Q: What does PBEsol give for the solute Cu on the (110) surface of W (Im-3m) (unreconstructed, with the step along [1-11], on the vicinal (5 4 -1) surface with terraces 11.6 Å wide, one Cu per 8.2 Å of step, with Cu in place of a top-layer W atom in the terrace's middle)?
A: The height h above the ideal (unrelaxed) terrace is -0.12 Å and the d_min(Cu-W) is 2.66 Å.

Q: What does r2SCAN give for an O atom (bonded to 2 In, 1 Ga and 1 Zn; 3.86 Å from the defect) at an O vacancy holding two H (charge +2; as one H on metal and a hydroxyl; the missing O was bonded to 2 In, 1 Ga and 1 Zn; nearest metals In at 2.0 Å, Zn at 2.1 Å, Ga at 2.3 Å, In at 2.8 Å and Zn at 3.2 Å) in InGaZnO4 in the amorphous state (remark: not checked against measurements; a learned potential made the glass; without the cell's charged background, about 0.2 eV higher per unit of positive charge; with the core hole its sign may differ)?
A: The initial-state O 1s core-level binding energy shift relative to the O average in the defect-free film is 0.02 eV and the initial-state oxygen 1s core-electron binding energy minus that of the same atom without the defect is 0.11 eV.